## monoclinic HfO2 (P2_1/c, #14), N-Si pair (N_O–Si_Hf), charge +2, spin 1/2, on the O site with 3 Hf at a mean 2.08 Å, about C1 symmetry, nucleus: O with 1 N at 1.36 Å and 2 Hf at 2.07 to 2.18 Å, 1.36 Å from the atom with the most spin
HSE06 results
¹⁷O A-tensor eigenvalue of smallest magnitude: 10.6 MHz
¹⁷O principal hyperfine coupling constant (middle by magnitude): 14.3 MHz
¹⁷O A-tensor eigenvalue of largest magnitude: -82.2 MHz
core-polarisation term of the isotropic ¹⁷O HFCC: 24.4 MHz

## Ge-alloyed polar Pca2₁ ZrO2 with Ge on 6.25% of cation sites, (001) thin film, -3% epitaxial strain, one Zr30Ge2O64 SQS supercell, lowest unconstrained path found for ferroelectric switching of 32 f.u.
HSE06 on r2SCAN+rVV10 geometries results
calculated energy gap (at the transition state): 5.50 eV

## monoclinic (P21/c) HfO2 with Ta on 12.5% of the cation sites and compensating vacancies on 3.12% of the cation sites, stress-free, one quasi-random Hf27Ta4O64 cell
LDA results
remark: not checked against measurements
energy above the polar orthorhombic phase (Pca2_1): -53.0 meV per formula unit

## gaseous CuCl(N2), name: chloro(dinitrogen)copper
ωB97X-D3(BJ) results
zero point energy (ZPE): 0.246 eV
harmonic wavenumber of the lowest-frequency vibration: 77 cm^-1
highest harmonic vibrational frequency: 2479 cm^-1